DFT results

## HfZn2Ge2 (space group Cmcm)
r2SCAN meta-GGA results
color coordinate L*: 82
a* (CIELAB colour): -1
b* (CIELAB color): 0.00
colour coordinate C* (CIELAB): 1

## orthorhombic Mo1 Nb2 Zr1 (space group Immm, orthorhombic)
r2SCAN meta-GGA results
bulk modulus B0: 160 GPa

## trigonal F6 La1 Li1 Sr1 (space group P3, trigonal)
r2SCAN meta-GGA results
in-plane (ab) hole effective mass: 5.7 mₑ
hole effective mass along the c axis: 3.5 mₑ

## hexagonal Mg2 Ni12 Si7 (space group P-6, hexagonal)
r2SCAN meta-GGA results
V/N: 12.1 Å3/atom

## Zr3TiO (space group Pm-3m)
r2SCAN meta-GGA results
ΔHf: -1.16 eV atom⁻¹

## K2SrUTe4 (space group P2/m)
HSE06 hybrid DFT results
computed Eg^dir: 1.83 eV

## C6H6N2O2 (space group P21/c)
r2SCAN + spin-orbit coupling results
SOC-induced valence-band spin splitting: 0.00 meV
valence-band spin-splitting coefficient α: 0.00 eV Å
SOC-induced conduction-band spin splitting: 0.00 meV
conduction band spin splitting parameter αc: 0.00 eV Å

## orthorhombic Br3 Cs1 Cu1 (space group C2221, orthorhombic)
r2SCAN+rVV10 shifted to the HSE06 gap results
refractive index n along [100] at λ = 589 nm: 3.13
index of refraction along b at a wavelength of 589 nm: 3.47
c-axis refractive index at 589 nm: 3.51

## tetragonal Cu4 La1 P3 (space group P4/nmm, tetragonal)
r2SCAN meta-GGA results
remark: metallic, and in good metals electrons carry most of the heat
electronic part of the thermal conductivity at 300 K derived from the electrical resistivity via the W–F law: 24 W m-1 K-1
Pugh ratio (K/G): 1.96
speed of longitudinal sound waves: 5.43 km/s
speed of sound (transverse waves): 2.99 km/s
Debye velocity: 3.34 km/s
TD: 400 K
minimum lattice thermal conductivity κ_min: 1.0 W m-1 K-1

## rhombohedral Ru4 Th1 Y3 (space group R-3m, rhombohedral)
r2SCAN meta-GGA results
mean Bader effective charge QB of Y: 1.55 e
mean Bader effective charge QB of Th: 1.23 e
mean Bader effective charge QB of Ru: -1.47 e

## LaPdSb3 (space group Pbcm)
r2SCAN+rVV10 results
computed Eg: 0.00 eV

## monoclinic ordered Cs0.5Rb0.5RuO4 (space group C2/m, monoclinic)
r2SCAN meta-GGA results
separation of the two highest valence bands in the VBM spin channel: 0.00 eV

## monoclinic Co2 Ni3 (space group C2/m, monoclinic)
r2SCAN meta-GGA results
Co 3d orbital occupancy per atom: 7.7
occupied Co 3d band centre relative to EF: -2.99 eV
Ni 3d orbital occupancy per atom: 8.8
occupied Ni 3d band centre relative to EF: -2.32 eV

## hexagonal As7 Nb9 Pd1 (space group P-6, hexagonal)
r2SCAN meta-GGA results
mean Bader effective charge QB of Nb: 0.97 e
mean Bader effective charge QB of Pd: -0.57 e
mean Bader effective charge QB of As: -1.16 e

## ReSbOF10 (space group Cmmm)
r2SCAN+rVV10 results
a-axis hole effective mass: 14 mₑ
hole effective mass along the c axis: 25 mₑ

## tetragonal Ba2 Cu1 Ga3 Sn4 (space group P-4m2, tetragonal)
r2SCAN meta-GGA results
Cu quadrupolar coupling magnitude: 7.05 MHz
position of the highest-frequency peak in the copper NQR spectrum: 3.52 MHz